Within GGA-PBEsol, Ge4ScBi3Te10 (Pm) (under biaxial strain of +1.5% in the (001) plane) is found to have a mean in-plane stress (negative in compression) of 1.485 GPa.
SnCdZn3Ag3 (Pmm2) (+1.6% biaxial (100) strain at constant perpendicular cell length) was studied in GGA-PBEsol, where its mean in-plane stress (negative in compression) equals 2.880 GPa.
cadmium metastannate (C2/m) (under biaxial strain of -2% in the (001) plane) was studied in r2SCAN meta-GGA, where its mean in-plane stress (negative in compression) equals -3.225 GPa.
In6Sn (C2/m) (-1.5% biaxial strain in the (001) plane) was studied in GGA-PBEsol, where its mean in-plane stress (negative in compression) equals -1.466 GPa.